Computed values

Task: estimate the PBEsol ΔSCF on r2SCAN+rVV10 geometries result for a surface Hf atom (bonded to 6 O, and to F of the adsorbate; 1.1 Å below the adsorbate-free surface's top heavy atom) beside reacted ClF3 (split into ClF2 (on Hf and O) and F (on Hf)) on monoclinic HfO2(001) hydroxylated to 7.6 bridged OH groups/nm² (adsorbate coverage of 0.95 per nm²) (remark: its lab check passed, but had no case like this; other products may be lower; less sure for a transition metal in a compound).
Answer: core-level Hf 4f7/2 binding-energy shift (relative to the substrate's own line) 0.63 eV

Task: estimate the RPBE on r2SCAN geometries result for interstitially incorporated Pt in amorphous Ni60Nb40 (geometry-optimized from the largest cavities, site average) (remark: the same calculation in r2SCAN missed its lab check; a learned potential made the glass; single hops understate the barrier to diffusion).
Answer: barrier of the easiest single hop 1.36 eV

Q: What does r2SCAN+rVV10 give for a stack of α-In2Se3 (fourfold side up), α-In2Se3 (fourfold side down) and α-In2Se3 (fourfold side down) (bottom to top) in AcBbA CaAbC BcCaB stacking (stacking order: bottom → top, anions: uppercase) (remark: not checked against measurements)?
A: The lattice constant (fixed at the lone layer's) is 4.028 Å and the magnitude of the electrostatic potential step across a lone α-In2Se3 layer on this lattice is 1.364 V.

Task: estimate the DD-RSH-CAM result for the Ba(Ge) defect in cristobalite-like GeSe2 in I-42d (remark: a charge may not be stable).
Answer: transition level above valence band (+4/+2) 0.16 eV, transition level below conduction band (+4/+2) 2.69 eV, transition level above valence band (+2/+1) 0.77 eV, transition level below conduction band (+2/+1) 2.08 eV, transition level above valence band (+1/0) 0.92 eV and transition level below conduction band (+1/0) 1.93 eV

Q: What does HSE06 on r2SCAN geometries give for an In atom (neighbours O at 2.13, 2.15, 2.17, 2.23, 2.32 and 2.36 Å; nearest metal Zn at 3.15 Å; 5.19 Å from the defect) at an O vacancy with one H 2.7 Å away (charge 0; as H on metal; the missing O was bonded to 1 In and 2 Zn; the metals nearest to the vacant site are In at 1.7 Å, Zn at 2.2 Å, Zn at 2.5 Å, Zn at 2.6 Å and Zn at 3.1 Å) in a-InZnO (In:Zn = 1:5) (remark: not checked against measurements; a learned potential made the glass; this method's Ga and In couplings were 30 to 70% too small in two measured radicals; the isotropic part lacks core polarization; this form is never the stable one in HSE06)?
A: The isotropic ¹¹⁵In hyperfine coupling is -12.1 MHz, the principal ¹¹⁵In hyperfine value (smallest in size) is -10.4 MHz, the principal ¹¹⁵In hyperfine value (middle in size) is -13.0 MHz and the principal ¹¹⁵In hyperfine value (largest in size) is -13.0 MHz.

Task: estimate the optB88-vdW//rev-vdW-DF2 result for the reaction Mo((CH3)3CN)2(N(CH3)2)2* → Mo(CH3C(CH2)(CH3)N)((CH3)3CN)(N(CH3)2)2* + H* on Si-terminated tetragonal MoSi2(112) precovered with 19.4 Mo per nm² (lateral cell area: 1.65 nm²) (remark: the same calculation in rev-vdW-DF2 missed its lab check on clean surfaces' barriers; an adsorbed state may be short-lived).
Answer: activation barrier from the adsorbed reactant 0.66 eV

Task: estimate the HSE06 (partly with r2SCAN force constants) + T-matrix and Boltzmann transport result for the H(Te) defect in zinc-blende ZnTe (1E20 defects/cm3 of charge +1, H shifted off its lattice site (interstitial-like, adjacent vacancy), phonon scattering by carriers not included) (remark: the same calculation in r2SCAN missed its lab check on dopants that give free carriers; the defect's scattering is probably a little low).
Answer: mean phonon-defect scattering rate from the force-constant change alone (0.5 THz) 0.74 ns⁻¹, mean phonon-defect scattering rate from the force-constant change alone (1 THz) 57 ns⁻¹, mean phonon-defect scattering rate from the force-constant change alone (1.5 THz) 79 ns⁻¹ and mean phonon-defect scattering rate from the force-constant change alone (2 THz) 81 ns⁻¹

Task: estimate the rev-vdW-DF2//r2SCAN+rVV10 result for the etch step *Zn + *OH + HF(g) + NH3(g) → *Zn-F + H2O(g) + NH3(g) (HF turning OH into H2O, with NH3 as the proton's relay, with its F going to Zn) on amorphous InGaZnO4 surface bearing 6.9 OH per square nanometre (A = 1.16 nm² per surface cell) (remark: not checked against measurements; a better way to the gas may need less; one patch of a glass that a learned potential made; the product is barely a minimum; the surface is metastable, as it has a lower form).
Answer: desorption energy of both gaseous products 1.89 eV

Q: What does BEEF-vdW on rev-vdW-DF2 geometries give for an ordered monolayer of the phosphonic acid C6H2F5O3P (R-PO(OH)2 → RPO3H* + ½ H2, R = pentafluorophenyl) on clean Ir(111) single-crystal surface (3.14 molecules per square nanometre, with 2 in the computational cell) (remark: not checked against measurements; a thicker slab probably binds a little more strongly)?
A: The reaction energy per molecule (from the uncoated surface and the gas, negative if favourable) is -1.02 eV.

Q: What does HSE06 hybrid DFT give for Zn on Ga's site next to Zn on Ga's site in wurtzite GaN in P63mc (charge -1, spin 1/2, about Cs symmetry, nucleus: Ga with 4 N at 1.92 to 1.95 Å, 1.92 Å from the atom with the most spin) (remark: the isotropic part lacks core polarization)?
A: The isotropic ⁶⁹Ga hyperfine coupling a is -86.2 MHz and the axial ⁶⁹Ga hyperfine coupling b (A∥ = a + 2b) is -1.55 MHz.

Q: What does HISS give for an O vacancy with 2 N in place of 2 O beside it near the interface of amorphous Al2O3 on amorphous InGaZnO4 (0.4 Å into the amorphous Al2O3 from interface 2) (remark: one site in one model; includes a wider rearrangement of the stack; a lower state of another sort isn't counted; an unsure charge correction; a lower structure may be missing; involves a charge at which two N have bonded as N2 or its anion; not checked against measurements)?
A: The passivation reaction energy (negative if exothermic) exchanging atoms with N2 molecules and O2 molecules (Fermi level at mid-gap of amorphous InGaZnO4) is 4.13 eV.

Task: estimate the r2SCAN on r2SCAN+rVV10 geometries result for a C atom (bonded to 2 C and F; one of 2 alike) of intact adsorbed hexafluorobutadiene on bare Ge(100) in the p(2×2) buckled-dimer reconstruction (adsorbate coverage of 0.78 per nm²) (remark: less sure, as electrons probably drifted into a level that the hole pulls down).
Answer: Bader charge of C (with the core hole, counting its charge) -0.52 e and adsorbate's gain of Bader electrons with the core hole (which overstates the charge transfer) 0.41